Computed values

RbPrSe4 [P4/nbm, No. 125]
functional: r2SCAN+rVV10
frequency of the strongest Raman line: 258 cm⁻¹
scattering efficiency of the strongest Raman line above 50 cm⁻¹: 7147.8 10⁻⁹ per cm and steradian
scattering efficiency of all the Raman lines above 50 cm⁻¹, longitudinal ones aside: 10542.4 10⁻⁹ per cm and steradian
share of the strongest Raman line in the spectrum's area: 68 %
highest vibration at Γ, without the longitudinal shift: 267 cm⁻¹